Simulation summary

According to harmonic transition-state theory on rev-vdW-DF2, the elementary step CH3C(O)CHCCCH* + O* → CH2C(O)CHCCCH* + OH* on Rh(100) (remark: this method missed its lab check on barriers) has a log10 of the forward rate constant in s⁻¹ (200 °C, per site at unit coverages) of 4.3, a log10 of the forward rate constant in s⁻¹ (300 °C, per site at unit coverages) of 5.7, a log10 of the forward rate constant in s⁻¹ (400 °C, per site at unit coverages) of 6.6 and a log10 of the backward rate constant in s⁻¹ (300 °C, per site at unit coverages) of 4.6.
At the harmonic transition-state theory on rev-vdW-DF2 level, loss of a C atom from CC(O)O* to the Ir(100) surface, leaving CO2* + C* (remark: this method missed its lab check on barriers) shows a log10 of the forward rate constant in s⁻¹ (200 °C) of 7.7, a log10 of the forward rate constant in s⁻¹ (300 °C) of 8.8, a log10 of the forward rate constant in s⁻¹ (400 °C) of 9.6 and a log10 of the backward rate constant in s⁻¹ (300 °C, per site at unit coverages) of 4.7.
According to harmonic transition-state theory on optB88-vdW//rev-vdW-DF2, the reaction Ru(CH2CHCHCH2)(PhEt)* → Ru(cyclo[C(CHCH3)CHCHCHCHCH])(CH2CHCHCH2)* + H* on Ru(0001) precovered with 0.6 PhEt per nm² (1.59 nm² cell, PhEt: ethylbenzene) (remark: the same calculation in rev-vdW-DF2 missed its lab check on clean surfaces' barriers; a bond is so stretched that an adsorbate may be little more than its pieces; the barrier may be far too high, as the path may not begin at the reactant's lowest pose; may be too fast, as any rise to the separated fragments isn't counted) has a log10 of the forward rate constant in s⁻¹ (200 °C) of 5.9, a log10 of the forward rate constant in s⁻¹ (300 °C) of 7.0 and a log10 of the forward rate constant in s⁻¹ (400 °C) of 7.8.